Computed values

Within r2SCAN-D4//ωB97X-D3(BJ), the gas-phase ion-pair formation e⁻ + RhCp(CO)(NCMe) → Rh(CO)(NCMe)⁺ + Cp⁻ + e⁻ (NCMe: acetonitrile) (remark: not checked against measurements; a ground state's spin is unsure) is found to have a 0 K thermochemical limit for the reaction of 8.17 eV.

Within HISS, a Si vacancy with added 3 H near the interface of SiO2 on the polar faces of 4H-SiC (3.2 Å into the 4H-SiC from its (0001) silicon-face interface with SiO2 (interface 1)) (remark: one site in one model; one charge is only metastable; the same calculation in HSE06 missed its lab check) is found to have an E_t − E_v (+1/0), 4H-SiC of -0.31 eV.

Within LDA, the layered Ruddlesden-Popper perovskite Ba3Zr2O7 (stress-free, space group Cmcm, the ideal Ruddlesden-Popper cell's axes a ≤ b, single domain at 0 K and fixed strain) (remark: functionals give different space groups) is found to have a lowest eigenvalue of ε(0) of 24.3, a middle principal value of the diagonalised static permittivity tensor of 41.3 and a maximum principal static relative permittivity of 52.0.

aqueous [Ca(C2H4O7P2)(H2O)4]²⁻ (distorted pentagonal bipyramidal, singlet, ligand bound by 3 phosphoryl O, protonated at alcohol O; ligand, in any protonation state: 1-hydroxyethane-1,1-diphosphonate) was studied in B3LYP-D4/C-PCM with no outer waters, where its r(O–H) for the most positive H equals 0.969 Å, its zero-point vibrational energy equals 472.0 kJ/mol and its number of atoms directly bonded to the calcium atom equals 7.

Within optB88-vdW on rev-vdW-DF2 geometries, an ordered monolayer of the phosphonic acid C10H6F17O3P (R-PO(OH)2 → RPO3H* + ½ H2, R = 1H,1H,2H,2H-perfluorodecyl) on clean Cu(100) (molecular coverage 2.25 nm⁻², 1 per periodic cell) (remark: not checked against measurements) is found to have an energy of reaction per attached molecule starting from the unfunctionalised substrate and the gas (negative if downhill) of -2.61 eV.

the elementary step Mo(NH2)Cl* → Mo(NH2)* + Cl* on β-Mo2N(001) (Mo/N termination) was studied in harmonic transition-state theory on RPBE//rev-vdW-DF2 (remark: the program warned about an electronic state), where its log10 k_f(200 °C) in s⁻¹ equals 4.1, its log10 k_f(300 °C) in s⁻¹ equals 5.7 and its log10 k_f(400 °C) in s⁻¹ equals 6.8.

a parallel bilayer of WSe2 in AbA BcB stacking (at +4% biaxial strain, sites lettered from the bottom, anions in capitals) was studied in rev-vdW-DF2 with spin-orbit coupling (remark: not checked against measurements), where its VBM at Γ relative to the vacuum level above equals -5.037 eV, its layer 1 character of the valence-band maximum (bottom layer = 1) equals 45 %, its layer 2 character of the valence-band maximum (bottom layer = 1) equals 55 %, its vacuum-aligned CBM at K (top-side vacuum reference) equals -4.420 eV, its layer-projected weight of the conduction band minimum (CBM) on layer 1 from the bottom equals 100 % and its layer-projected weight of the conduction band minimum (CBM) on layer 2 from the bottom equals 0.00 %.

HfCl4(a) → HfCl3(a) + Cl(a) on HfN(100)-Hf/N was studied in harmonic transition-state theory on rev-vdW-DF2 (remark: this method missed its lab check on barriers; the program warned about an electronic state), where its log10 k_f(200 °C) in s⁻¹ equals 0.2, its log10 k_f(300 °C) in s⁻¹ equals 2.4, its log10 k_f(400 °C) in s⁻¹ equals 4.0, its log10 of the reverse reaction rate per site in s⁻¹ at unit coverages and 300 °C equals 8.7 and its log10 γ at 300 °C, γ = reaction probability per gas-surface collision equals 0.0.

Within PBEsol, Ba-doped rutile TiO2 with 1 Ba replacing Ti and 2 interstitial H per 8 formula units (stress-free Cm structure, most stable atomic arrangement found, ideal rutile cell setting (a ≤ b)) (remark: the same calculation in PBEsol on the r2SCAN+rVV10 structure missed its lab check; the rutile cell is partly reconstructed) is found to have an ion-clamped dielectric constant in the a direction of 5.39, a b-axis optical permittivity of 5.62 and an optical permittivity ε_∞ along c of 5.91.

the gas-phase reaction SiI3CH3 → SiI2CH3 + I was studied in optB88-vdW//PBE0-D3(BJ), where its ΔH_298K of reaction equals 274.3 kJ/mol.

A nearest-neighbor V_Mg–B_Mg pair in magnesium oxide (MgO) (lowest-energy structure taken separately for each charge) was studied in HSEsol (remark: not checked against measurements), where its lowest diagonal component of the elastic dipole tensor in its principal axes, for charge state +1 and a Fermi level at the valence band edge (positive if it swells the crystal) equals 0.4 eV, its second-largest principal value of the elastic dipole tensor P_ij at q = +1 with the Fermi level at the valence band edge (positive sign for expansion) equals 4.8 eV and its P_1 in the +1 charge state for E_F = E_v (elastic dipole principal values ordered P_1 ≥ P_2 ≥ P_3, positive for dilatation of the crystal) equals 10.5 eV.

The reaction toluidine → C7H8N* + H* (by N-H scission, opening one of the surface's Si-O bonds; toluidine = p-toluidine) on amorphous SiO2 with 4.1 OH per 100 Å² of surface (A = 1.45 nm² per cell) was studied in optB88-vdW//r2SCAN+rVV10 (remark: r2SCAN+rVV10 missed its lab check on barriers; one patch of a glass that a learned potential made; the slab has a lower form), where its barrier height measured from the adsorbed state equals 1.52 eV and its apparent activation energy relative to the separated reactants equals 0.15 eV.

The reaction Si-O + HBr → Si-Br + H-O of one molecule with one Si-O bond in PSG with a cation fraction P/(P + Si) of 1/9 (model Si32P4O74) (for one 1.63 Å Si–O bond chosen for its low-energy transition state, attacked Si coordinated by 4 O, leaving O by 2 Si, Si–O–Si angle 127°) was studied in PBE0-D3(BJ) on r2SCAN+rVV10 geometries (remark: not checked against measurements; the glass is a bond-switching model), where its pre-reaction complex (PRC) formation energy from the free gas molecule and the empty glass host equals -0.35 eV.

O diffusion along the Σ13 (510)[001] symmetric tilt grain boundary in bcc Mo was studied in r²SCAN (remark: this method missed its lab check), where its oxygen interstitial migration energy in the [001] direction equals 0.63 eV and its oxygen interstitial migration energy in the [1-50] direction equals 2.43 eV.

Within RPBE + transition-state theory with r2SCAN vibrations, Al_i in niobium trialuminide (Al3Nb) in I4/mmm (tetragonal D0_22-ordered, space group I4/mmm (No. 139)) (remark: the same calculation in r2SCAN missed its lab check on diffusion in compounds) is found to have a lg D of the migrating defect in the [001] direction (c axis), D in cm² s⁻¹, 300 °C of -14.5.

Within B3LYP-D4/C-PCM, the cleavage of the Si–O bond by aqueous HF2⁻ in the Si(OH)3-OSi(OH)3 cluster model of SiO2 (no further explicit waters, etchant at 1 mol/L, associative path) (remark: this method missed its lab check; with so few waters the separated reactants lie too high, so the etchant seems too reactive) is found to have a free energy rise between the two structures that determine the ωB97M-V barrier (25 °C) of 54.7 kJ/mol.

gas-phase GaI3 fragmenting into GaI2 and atomic iodine was studied in B2GP-PLYP-D3(BJ)//ωB97X-D3(BJ) (remark: not checked against measurements), where its dissociation energy at 0 K equals 2.81 eV.

1L-WS2 on 1L-MoS2 (R-type, AbA BcB) (stacking listed bottom to top, anions in uppercase, layers strained to a common in-plane lattice constant) was studied in r2SCAN+rVV10 (remark: not checked against measurements), where its VBM at Γ relative to the vacuum level above equals -5.613 eV, its layer 1 character of the valence-band maximum (bottom layer = 1) equals 37 %, its layer 2 character of the valence-band maximum (bottom layer = 1) equals 63 %, its vacuum-aligned CBM at K (top-side vacuum reference) equals -4.410 eV, its layer-projected weight of the conduction band minimum (CBM) on layer 1 from the bottom equals 100 % and its layer-projected weight of the conduction band minimum (CBM) on layer 2 from the bottom equals 0.00 %.

Within ωB97X-D3(BJ), gaseous GaMe(OiPr)⁺ (singlet, cation of: isopropoxo(methyl)gallium) is found to have a gallium–carbon distance (centre to ligand) of 1.904 Å, an interatomic distance d(Ga-O) of 1.705 Å and a C–Ga–O angle of 173 deg.

Within ωB97M(2)//PBE0-D3(BJ), the gas-phase reaction TeH(OEt) → TeH + OEt (remark: not checked against measurements; spin-orbit coupling is treated only roughly) is found to have a bond-breaking enthalpy at 298 K of 207.2 kJ/mol.

the reaction Rh(acac)3* → Rh(CH3C(O)CC(CH3)O)(acac)2* + H* on Al/Rh-terminated RhAl(110) (acac: acetylacetonate) was studied in harmonic transition-state theory on optB88-vdW//rev-vdW-DF2 (remark: the same calculation in rev-vdW-DF2 missed its lab check on barriers), where its log10 k_f(200 °C) in s⁻¹ equals 5.0, its log10 k_f(300 °C) in s⁻¹ equals 6.5, its log10 k_f(400 °C) in s⁻¹ equals 7.5 and its log10 γ at 300 °C, γ = reaction probability per gas-surface collision equals -3.5.

Within r²SCAN, vacant N site near the boundary between Al2O3 and GaN(0001) (GaN (000-1) N-face against Al2O3, interface 2, 0.9 Å into GaN, site bonded to 1 Al + 3 Ga) (remark: one site in one model; not converged with the cell's size; the same calculation in HSE06 missed its lab check) is found to have an effective U for charge state +2 of -0.04 eV.

HF2⁻-mediated Si–O bond breaking with NH4⁺ participation in the SiO2 model compound Si(OSiH3)3-OH in water (associative mechanism, 3 additional explicit waters, preformed etchant complex at 1 mol/L) was studied in ωB97M-V/C-PCM//B3LYP-D4 (remark: this method missed its lab check), where its Gibbs free energy of association of the separated reactants into the reactant complex at 25 °C equals 28.4 kJ/mol, its ΔG_TS1 relative to the sum of the isolated reactants (Si–F bond making, T = 25 °C) equals 59.2 kJ/mol, its G_rel of the 1st intermediate (adduct, T = 25 °C, referenced to separated reactants) equals 38.6 kJ/mol, its Gibbs energy ΔG of transition state 2 (transfer of hydrogen) relative to the infinitely separated reactants at 25 °C equals 45.4 kJ/mol, its ΔG of the second intermediate vs. separated reactants (adduct, 25 °C) equals 35.1 kJ/mol and its TS3 free energy vs. free reactants (Si-O bond rupture, 25 °C) equals 47.1 kJ/mol.

An O atom (bonded to 1 In, 1 Ga and 1 Zn; 2.95 Å from the defect) at interstitial H (charge +1; as a hydroxyl; nearest metals Ga at 2.7 Å, In at 2.8 Å, In at 2.8 Å, In at 2.8 Å and Zn at 2.9 Å) in amorphous In-Ga-Zn-O (In:Ga:Zn = 3:1:2) was studied in HSE06 on r2SCAN geometries (remark: such values missed their lab check; a learned potential made the glass; includes a lasting rearrangement of the glass), where its C_Q (e²qQ/h) of ¹⁷O equals 5.33 MHz.